Computed values

Compound, Space group, Case, Functional, Remark, Result
Rb2Sn2PSb, "P3m1, trigonal", -, DFT (LDA), -, conduction-band effective mass 0.65 m_0
cubic CdO2, Pa-3, -, r2SCAN+D3(BJ), -, ε(0) 9.1
Cs2HgSe, "Fm-3m, cubic", -, vdW-DF2, -, formation energy from the elements -1.07 eV per atom
Mg3HfZrTiN6, "C2, monoclinic", -, MACE-MPA-0 (machine-learned potential), -, highest Γ-point phonon frequency of the simulation cell 615.9 cm⁻¹; enthalpy of mixing ΔH_mix from the C2/m end members Mg3HfTi2N6 and Mg3HfZr2N6 10.58 meV/atom
Si2Sb2Te3Se3, "P1, triclinic", -, r2SCAN+D3(BJ), -, conduction-band effective mass 0.17 m_0
2H-tantalum(IV) selenide, -, +1.6% [1-100] uniaxial strain, rVV10, without LO-TO splitting, top zone-centre optical mode 246 cm⁻¹
AgCoP, "P4/nmm, tetragonal", -, DFT (PBEsol), -, DOS near E_F (about ±0.2 eV) 0.783 states/eV per atom; spin polarization ratio near the Fermi energy 17.03 %; largest local spin magnetic moment μ_spin 0.415 μB
orthorhombic copper metagermanate, "Pmma, orthorhombic", -0.5% equibiaxial strain in (001), r2SCAN+D3(BJ), not the ground state, total magnetic moment per atom 0.20 μB/atom
AgAlSiSe4, "I-4, tetragonal", -, PET-MAD-S 1.6+D3(BJ) (machine-learned potential), -, bulk elastic modulus 40 GPa
Au2CdI4, I-42m, -, DFT (PBEsol), -, atomic volume 35.0 A^3/atom
Cd3Mg2S4Te, "R3m, rhombohedral", -, hybrid DFT (HSE06), -, formation energy from the elements -0.98 eV per atom
ScNi2Si2, "I4/mmm, tetragonal", -, SCAN, -, atomic volume 13.6 A^3/atom
KHg2-type SrAl2, -, -, DFT (r2SCAN), -, DOS near E_F (about ±0.4 eV) 0.281 states/eV per atom; ρ_0λ averaged over transport directions 58.60 10⁻¹⁶ Ω m²
SnGe4, Imma, "+2.4% biaxial strain in the (100) plane, other dimensions held", hybrid DFT (HSE06), -, DOS near E_F (about ±0.2 eV) 0.027 states/eV per atom; strain energy per atom 13.69 meV/atom; mean in-plane normal stress in the tension-positive convention 3.369 GPa
SrRhP, "P-6m2, hexagonal", -, MACE-MPA-0 (machine-learned potential), -, atomic volume 21.7 A^3/atom
Ta4Al3GaB4, "Cm, monoclinic", -, MACE-MPA-0 (machine-learned potential), -, formation energy from the elements -0.50 eV per atom
BaNiZn, P-6m2, -, DFT (r2SCAN), -, atomic volume 24.6 A^3/atom
Cs3KAu2P2, "Pm, monoclinic", -, PET-MAD-S 1.6 (machine-learned potential), -, atomic volume 33.5 A^3/atom
Cd2SiGePAs3, P1, on the lattice of Zn2SiGePAs3, MS0, -, theoretical energy band gap 1.47 eV
ZrAuGa, "F-43m, cubic", -, DFT (r2SCAN), -, formation energy from the elements -0.66 eV per atom
cooperite (platinum monosulfide), -, -, DFT (PBEsol), without LO-TO splitting, top zone-centre optical mode 478 cm⁻¹
NiPt2Au9, "C2/m, monoclinic", -, EAM (force field), -, bulk elastic modulus 175 GPa
Ti2InO, "P63/mmc, hexagonal", -, MACE-MPA-0 (machine-learned potential), -, lowest optical phonon frequency at Γ (imaginary shown as negative) 58.16 cm⁻¹
NbTaWMo, "Pmmm, orthorhombic", -, rSCAN, -, DOS near E_F (about ±0.2 eV) 0.637 states/eV per atom; mean magnitude of the group velocity on the Fermi surface 7.301 10⁵ m/s
Ba2IrO4, "I4/mmm, tetragonal", +1% equibiaxial strain in (110), LAK, -, DOS near E_F (about ±0.2 eV) 0.512 states/eV per atom
Sr2AuNi2, "Immm, orthorhombic", -, LAK, -, theoretical energy band gap 0.00 eV
CoAu3, "P4/mmm, tetragonal", -, SCAN+rVV10, not the ground state, theoretical energy band gap 0.00 eV
SnPb4Ge5, R3m, -, DFT (LDA), -, DOS near E_F (about ±0.2 eV) 0.101 states/eV per atom
HfS2BrCl, P1, -, HSE06+D3, -, Cl–neighbour distance averaged over the 2 closest atoms 2.587 angstrom
CaTiPt2Sn, "I-4m2, tetragonal", -, hybrid DFT (HSE06), -, bulk elastic modulus 118 GPa
WFe3Si2, "P4/mmm, tetragonal", "under uniaxial strain of +1.5% in the [100] direction, other dimensions fixed", DFT (PBEsol), without LO-TO splitting, top zone-centre optical mode 444 cm⁻¹
WCoPt, "Imm2, orthorhombic", +2% [010] uniaxial strain, DFT (r2SCAN), -, lowest optical phonon frequency at Γ (imaginary shown as negative) 116.7 cm⁻¹